Calculated properties

[r²SCAN shifted to the HSE06 gap] Cr3ScMg2S8 (space group R-3m, rhombohedral): zero-frequency electronic refractive index = 2.52, high-frequency dielectric constant ε_∞ = 6.33, refractive index at 589 nm = 2.71, birefringence in the long-wavelength limit = 0.034, birefringence at a wavelength of 589 nm = 0.039, Abbe value = 9.0
[r²SCAN+rVV10 shifted to the HSE06 gap] InLi4Br5 (space group P3m1, trigonal): zero-frequency electronic refractive index = 1.84, high-frequency dielectric constant ε_∞ = 3.37, refractive index at 589 nm = 1.92, birefringence in the long-wavelength limit = 0.011, birefringence at a wavelength of 589 nm = 0.025, direct absorption onset at α = 1 μm⁻¹ = 2.96 eV
[r²SCAN+rVV10 shifted to the HSE06 gap] NaCeTeS (space group R3m): zero-frequency electronic refractive index = 2.32, high-frequency dielectric constant ε_∞ = 5.37, refractive index at 589 nm = 2.46, birefringence in the long-wavelength limit = 0.115, birefringence at a wavelength of 589 nm = 0.157, direct absorption onset at α = 1 μm⁻¹ = 2.36 eV
[r²SCAN+U shifted to the HSE06 gap] BiNiCrO5 (space group P-1): zero-frequency electronic refractive index = 2.28, high-frequency dielectric constant ε_∞ = 5.19, refractive index at 589 nm = 2.59, birefringence in the long-wavelength limit = 0.113, birefringence at a wavelength of 589 nm = 0.387, direct absorption onset at α = 1 μm⁻¹ = 2.10 eV
[r²SCAN shifted to the HSE06 gap] TaO2 (space group I41/a, tetragonal): zero-frequency electronic refractive index = 3.00, high-frequency dielectric constant ε_∞ = 8.99, refractive index at 589 nm = 3.19, birefringence in the long-wavelength limit = 0.224, birefringence at a wavelength of 589 nm = 0.355, direct absorption onset at α = 1 μm⁻¹ = 1.44 eV
[r²SCAN+rVV10 shifted to the HSE06 gap] SrH4S3O12 (space group P-1, triclinic): zero-frequency electronic refractive index = 1.56, high-frequency dielectric constant ε_∞ = 2.42, refractive index at 589 nm = 1.57, birefringence in the long-wavelength limit = 0.048, birefringence at a wavelength of 589 nm = 0.049, Abbe value = 88
[r²SCAN shifted to the HSE06 gap] UY2Ba3O9 (space group P-3m1, trigonal): zero-frequency electronic refractive index = 1.96, high-frequency dielectric constant ε_∞ = 3.84, refractive index at 589 nm = 2.00, birefringence in the long-wavelength limit = 0.011, birefringence at a wavelength of 589 nm = 0.013, Abbe value = 35
[r²SCAN+rVV10 shifted to the HSE06 gap] SnCuSbSe3 (space group P21/m, monoclinic): zero-frequency electronic refractive index = 4.76, high-frequency dielectric constant ε_∞ = 22.7, refractive index at 589 nm = 4.57, birefringence in the long-wavelength limit = 0.951, birefringence at a wavelength of 589 nm = 0.621, direct absorption onset at α = 1 μm⁻¹ = 0.86 eV
[r²SCAN+rVV10 shifted to the HSE06 gap] AgYSrTe2Se (space group Cmcm, orthorhombic): zero-frequency electronic refractive index = 2.78, high-frequency dielectric constant ε_∞ = 7.75, refractive index at 589 nm = 3.21, birefringence in the long-wavelength limit = 0.079, birefringence at a wavelength of 589 nm = 0.278, direct absorption onset at α = 1 μm⁻¹ = 2.04 eV
[r²SCAN+rVV10 shifted to the HSE06 gap] C26H18Cl2N2Pd (space group P-1): zero-frequency electronic refractive index = 1.98, high-frequency dielectric constant ε_∞ = 3.94, refractive index at 589 nm = 2.15, birefringence in the long-wavelength limit = 0.629, birefringence at a wavelength of 589 nm = 0.801, direct absorption onset at α = 1 μm⁻¹ = 2.57 eV
[r²SCAN+rVV10 shifted to the HSE06 gap] WAg2S4 (space group P-42m, tetragonal): zero-frequency electronic refractive index = 2.46, high-frequency dielectric constant ε_∞ = 6.03, refractive index at 589 nm = 2.74, birefringence in the long-wavelength limit = 0.074, birefringence at a wavelength of 589 nm = 0.032, direct absorption onset at α = 1 μm⁻¹ = 2.27 eV
[r²SCAN+rVV10 shifted to the HSE06 gap] C8H10N2O3 (space group Cc): zero-frequency electronic refractive index = 1.77, high-frequency dielectric constant ε_∞ = 3.12, refractive index at 589 nm = 1.85, birefringence in the long-wavelength limit = 0.389, birefringence at a wavelength of 589 nm = 0.515, Abbe value = 10
[r²SCAN shifted to the HSE06 gap] GaSc3O6 (space group Cmc21, orthorhombic): zero-frequency electronic refractive index = 2.00, high-frequency dielectric constant ε_∞ = 3.99, refractive index at 589 nm = 2.03, birefringence in the long-wavelength limit = 0.044, birefringence at a wavelength of 589 nm = 0.046, Abbe value = 42
[r²SCAN shifted to the HSE06 gap] azurite Cu3(CO3)2(OH)2: zero-frequency electronic refractive index = 1.78, high-frequency dielectric constant ε_∞ = 3.15, refractive index at 589 nm = 1.82, birefringence in the long-wavelength limit = 0.083, birefringence at a wavelength of 589 nm = 0.086, Abbe value = 24 [experiment: refractive index = 1.758 (azurite, at 589 nm), size of the birefringence = 0.109 (azurite)]
[r²SCAN+U shifted to the HSE06 gap] VMnK2F6 (space group Fm-3m, cubic): zero-frequency electronic refractive index = 1.49, high-frequency dielectric constant ε_∞ = 2.23, refractive index at 589 nm = 1.51, Abbe value = 54, direct absorption onset at α = 1 μm⁻¹ = 4.52 eV, calculated onset energy in excess of the band gap E_g = 1.30 eV
[r²SCAN shifted to the HSE06 gap] Cr4AlAgS8 (space group F-43m, cubic): zero-frequency electronic refractive index = 2.83, high-frequency dielectric constant ε_∞ = 8.01, refractive index at 589 nm = 3.22, direct absorption onset at α = 1 μm⁻¹ = 2.39 eV, calculated onset energy in excess of the band gap E_g = 0.04 eV, direct absorption onset at α = 10 μm⁻¹ = 2.70 eV